Simulation summary

Task: estimate the HSE06 hybrid DFT result for the (100) surface of NaSr3Sb2H [Immm] (9.4 Å film).
Answer: electron affinity 2.1 eV

Q: What does mBEEF give for the (010) surface of Sc₂Se₃ [P2₁/m, No. 11] (9.5 Å thick film)?
A: The electron affinity is 4.4 eV.

Q: What does HSE06 hybrid DFT give for the (010) surface of ordered Hg₀.₄Zn₀.₆Se₀.₆Te₀.₄ [Cm, No. 8] (6.3 Å thick film)?
A: The electron affinity is 3.8 eV.

Q: What does r²SCAN+rVV10 give for the (11-20) surface of ordered Mg₀.₂₅Zn₀.₇₅Te [P3m1, No. 156] (10.8 Å thick film)?
A: The electron affinity is 3.2 eV.

Q: What does GGA-PBEsol give for the (100) surface of TlHBr₂ [I4/mcm, No. 140] (7.3 Å thick film)?
A: The electron affinity is 3.3 eV.

Task: estimate the HLE17 result for a sheet of ZrSn3S7Se [Pm] (2 layers).
Answer: electron affinity 7.1 eV

Q: What does r²SCAN+rVV10 give for the (100) surface of CoVO4 [C2/m] (11.0 Å film)?
A: The electron affinity is 7.3 eV.

Task: estimate the HISS result for the (010) surface of BaPdCl4 [Pbcn] (6.2 Å film).
Answer: electron affinity 3.7 eV

Task: estimate the GAM result for the (11-20) surface of TlO₃Cl [R3m, No. 160] (8.9 Å thick film).
Answer: electron affinity 2.4 eV

Q: What does r2SCAN meta-GGA give for the (110) surface of MgZn₂Te₃ [Cmc2₁, No. 36] (12.8 Å thick film)?
A: The electron affinity is 3.2 eV.

Q: What does HSE06 hybrid DFT give for the (100) surface of ordered Cd₀.₅Hg₀.₅S [Pna2₁, No. 33] (3.6 Å thick film)?
A: The electron affinity is 3.8 eV.

Q: What does v2-sregTM give for a (010) film of CaO₃ (thickness of about 9 Å, with substitution of the outermost O by Se)?
A: The electron affinity is 4.1 eV.

Q: What does DFT-LDA give for the (010) surface of InBNP [Cm, No. 8] (7.5 Å thick film)?
A: The electron affinity is 4.3 eV.

Q: What does HSEsol give for a (110) film of MgC₂ (thickness of about 14 Å, with substitution of the outermost C by Si)?
A: The electron affinity is 3.6 eV.

Task: estimate the r2SCAN meta-GGA result for the (11-20) surface of Ba₂AuP [R3m, No. 160] (11.4 Å thick film).
Answer: electron affinity 2.0 eV

Q: What does r²SCAN+rVV10 give for the (100) surface of TlCuBiCl₆ [C2, No. 5] (10.4 Å thick film)?
A: The electron affinity is 6.3 eV.

Task: estimate the GGA-PBEsol result for the (010) surface of K2HOBr [P21/m] (8.4 Å film).
Answer: electron affinity 1.5 eV

Task: estimate the PBEsol+D3(BJ) result for the (100) surface of LiSrBi [P4/nmm, No. 129] (7.2 Å thick film).
Answer: electron affinity 2.6 eV

Q: What does r2SCAN meta-GGA give for the (001) surface of LiYS₂ [I4₁/amd, No. 141] (11.0 Å thick film)?
A: The electron affinity is 2.9 eV.

Task: estimate the HSEsol result for the (11-20) surface of Ga₂AlB₂As₅ [R3m, No. 160] (7.5 Å thick film).
Answer: electron affinity 4.1 eV

Q: What does r2SCAN meta-GGA give for the (11-20) surface of BaThSb₂ [R-3m, No. 166] (9.2 Å thick film)?
A: The electron affinity is 3.0 eV.

Task: estimate the rVV10 result for a sheet of CaZnAsCl [R-3m, No. 166] (2 ML).
Answer: electron affinity 4.2 eV

Q: What does HISS give for a sheet of GeSbTe3 [R-3] (1 layer)?
A: The electron affinity is 4.0 eV.

Q: What does r²SCAN+D3(BJ) give for the (001) surface of Ba₂Si [Pnma, No. 62] (19.9 Å thick film)?
A: The electron affinity is 1.8 eV.

Task: estimate the HSE06 hybrid DFT result for the (001) surface of Al₂O₃ [P2₁/c, No. 14] (10.1 Å thick film).
Answer: electron affinity 4.3 eV
Measurements on Al2O3 (phase not stated) find an electron affinity of 1 eV.

Q: What does DFT-LDA give for the (11-20) surface of Ga₃B₂P₃Sb₂ [R3m, No. 160] (3.8 Å thick film)?
A: The electron affinity is 4.2 eV.

Q: What does HSE06+SOC give for the point defect Cl_Co⁰ in a sheet of CoCl₃ (periodic cell with 32 atoms)?
A: The electron affinity is 6.5 eV.

Task: estimate the vdW-DF3-opt1 result for the (100) surface of KTlS [P21/m] (5.6 Å film).
Answer: electron affinity 2.1 eV

Q: What does HSE06 hybrid DFT give for the (110) surface of Zn₂OSe [I-42d, No. 122] (7.2 Å thick film)?
A: The electron affinity is 3.9 eV.

Q: What does r2SCAN meta-GGA give for the (100) surface of Sr₂ScO₃Cl [P4/nmm, No. 129] (6.1 Å thick film)?
A: The electron affinity is 1.4 eV.

Task: estimate the r²SCAN+rVV10 result for the (11-20) surface of BaReF6 [R-3m] (7.5 Å film).
Answer: electron affinity 3.5 eV

Q: What does DFT-LDA give for the point defect Al_Ga⁰ in a sheet of GaAlSe₃ (periodic cell with 30 atoms) (remark: doubtful)?
A: The electron affinity is 4.5 eV.